Simulation summary

Formula & System & Functional & Remark & Result \\
\hline
the reaction IrO(CH2CHCH2)* → IrO* + CH2CHCH2* on Ir(100) & - & harmonic transition-state theory on r2SCAN+rVV10//rev-vdW-DF2 & the same calculation in rev-vdW-DF2 missed its lab check on barriers; DFT didn't follow the whole path & lg(k_fwd/s⁻¹) at 200 °C 3.3; lg(k_fwd/s⁻¹) at 300 °C 4.9; lg(k_fwd/s⁻¹) at 400 °C 6.0; lg(k_rev/s⁻¹) at 300 °C, site-normalised, unit coverages -4.0 \\
dissociation of adsorbed CCHCHCHCO into adsorbed CCHCHCHC and O on Pt(111) & - & harmonic transition-state theory on RPBE//rev-vdW-DF2 & - & lg(k_fwd/s⁻¹) at 200 °C -10.7; lg(k_fwd/s⁻¹) at 300 °C -6.5; lg(k_fwd/s⁻¹) at 400 °C -3.6; lg(k_rev/s⁻¹) at 300 °C, site-normalised, unit coverages -0.8 \\
HfNI* → HfI* + N* on the Hf/N-terminated HfN(100) surface & - & harmonic transition-state theory on RPBE//rev-vdW-DF2 & - & lg(k_fwd/s⁻¹) at 200 °C -26.1; lg(k_fwd/s⁻¹) at 300 °C -19.4; lg(k_fwd/s⁻¹) at 400 °C -14.7; lg(k_rev/s⁻¹) at 300 °C, site-normalised, unit coverages 5.5 \\
decomposition of adsorbed Al(CH3)Cl2 to adsorbed AlCl2 and adsorbed CH3 on the Rh(100) surface & - & harmonic transition-state theory on r2SCAN+rVV10//rev-vdW-DF2 & the same calculation in rev-vdW-DF2 missed its lab check on barriers; the saddle is mainly another motion than the bond's breaking & lg(k_fwd/s⁻¹) at 200 °C 12.1; lg(k_fwd/s⁻¹) at 300 °C 12.1; lg(k_fwd/s⁻¹) at 400 °C 12.1; lg(k_rev/s⁻¹) at 300 °C, site-normalised, unit coverages 9.8; log10 of the fraction of gas-phase collisions with the surface that lead to reaction at 300 °C 0.0 \\
AlH(CH3)2* → AlH(CH3)* + CH3* on Al-terminated NiAl(100) & - & harmonic transition-state theory on r2SCAN+rVV10//rev-vdW-DF2 & the same calculation in rev-vdW-DF2 missed its lab check on barriers; the saddle has no imaginary mode on a rigid slab & lg(k_fwd/s⁻¹) at 200 °C 12.4; lg(k_fwd/s⁻¹) at 300 °C 12.4; lg(k_fwd/s⁻¹) at 400 °C 12.4; lg(k_rev/s⁻¹) at 300 °C, site-normalised, unit coverages 6.0; log10 of the fraction of gas-phase collisions with the surface that lead to reaction at 300 °C 0.0 \\
reaction Ni(dmap)2* → Ni(dmap)* + dmap* on Ni/Si-terminated NiSi(111) precovered with 2.6 H per nm² & 1.54 nm² cell, dmap: 1-dimethylamino-2-propoxide & harmonic transition-state theory on rev-vdW-DF2 & this method missed its lab check on clean surfaces' barriers; may be too fast, as any rise to the separated fragments isn't counted & lg(k_fwd/s⁻¹) at 200 °C 9.5; lg(k_fwd/s⁻¹) at 300 °C 10.1; lg(k_fwd/s⁻¹) at 400 °C 10.6; log10 of the reactive uptake coefficient at 300 °C, excluding site blocking by the layer 0.0 \\
CH3N(CH)CH2CH(CH3)O + O → CH3N(C)CH2CH(CH3)O + OH reaction with all species adsorbed on Ni(111) & - & harmonic transition-state theory on RPBE//rev-vdW-DF2 & only an estimate, as no saddle converged & log10(kf/s⁻¹) at 200 °C, per site at unit coverages 6.4; log10(kf/s⁻¹) at 300 °C, per site at unit coverages 7.7; log10(kf/s⁻¹) at 400 °C, per site at unit coverages 8.6; lg(k_rev/s⁻¹) at 300 °C, site-normalised, unit coverages 3.0 \\
the reaction cyclo[CH(SiI2)CHCHCHCH]* → (Cp)* + SiI2* on Co/Si-terminated CoSi2(110) & - & harmonic transition-state theory on RPBE//rev-vdW-DF2 & further bonds break past the saddle & lg(k_fwd/s⁻¹) at 200 °C 5.9; lg(k_fwd/s⁻¹) at 300 °C 7.1; lg(k_fwd/s⁻¹) at 400 °C 8.0 \\
SiH3N(CH3)2* → N(CH3)2* + SiH3* on iPr-amd-precovered (1.3 nm⁻²) Co/Si-terminated CoSi(100) & 1.56 nm² cell, iPr-amd: N,N'-diisopropylacetamidinate & harmonic transition-state theory on optB88-vdW//rev-vdW-DF2 & the same calculation in rev-vdW-DF2 missed its lab check on clean surfaces' barriers; it may split as it lands; the program warned about an electronic state; only an estimate, as no saddle converged; may be too fast, as any rise to the separated fragments isn't counted & lg(k_fwd/s⁻¹) at 200 °C 1.0; lg(k_fwd/s⁻¹) at 300 °C 3.1; lg(k_fwd/s⁻¹) at 400 °C 4.6 \\
SiH3N(CH3)2(ads) → SiH2N(CH3)2(ads) + H(ads) on Ni-terminated δ-Ni2Si(100) (axes b < a < c), Si-precovered at 13.4 nm⁻² & surface cell area 1.05 nm² & harmonic transition-state theory on RPBE//rev-vdW-DF2 & the surface itself rearranges; may be too fast, as any rise to the separated fragments isn't counted; the reactant is unbound in this method, so this means little & lg(k_fwd/s⁻¹) at 200 °C 7.7; lg(k_fwd/s⁻¹) at 300 °C 8.5; lg(k_fwd/s⁻¹) at 400 °C 9.1 \\
Al(C2H5)* + H* → Al* + C2H6* on the Al-terminated Ni2Al3(10-11) surface & - & harmonic transition-state theory on optB88-vdW//rev-vdW-DF2 & the same calculation in rev-vdW-DF2 missed its lab check on barriers & log10(kf/s⁻¹) at 200 °C, per site at unit coverages -5.8; log10(kf/s⁻¹) at 300 °C, per site at unit coverages -2.5; log10(kf/s⁻¹) at 400 °C, per site at unit coverages -0.2; lg(k_rev/s⁻¹) at 300 °C, site-normalised, unit coverages -1.2 \\
elementary step Si3H8* → SiH3SiHSiH3* + H* on tetragonal WSi2(112) (Si termination) with N(CH3)2 pre-adsorbed at 4.0 per nm² & surface cell area 1.24 nm² & harmonic transition-state theory on r2SCAN+rVV10//rev-vdW-DF2 & the same calculation in rev-vdW-DF2 missed its lab check on clean surfaces' barriers & lg(k_fwd/s⁻¹) at 200 °C -0.4; lg(k_fwd/s⁻¹) at 300 °C 1.6; lg(k_fwd/s⁻¹) at 400 °C 2.9; lg(k_rev/s⁻¹) at 300 °C, site-normalised, unit coverages 0.1; log10 of the reactive uptake coefficient at 300 °C, excluding site blocking by the layer -11.5 \\